| crystal | space group | case | theory | result |
|---|---|---|---|---|
| InGaPSb | Pmm2 | - | SevenNet-l3i5 (machine-learned potential) | formation energy from the elements -0.20 eV per atom |
| orthorhombic Ga$_{3}$AlP$_{4}$ | No. 38 | at 1.5 GPa | HSE06@PBE | calculated smallest direct gap 2.258 eV |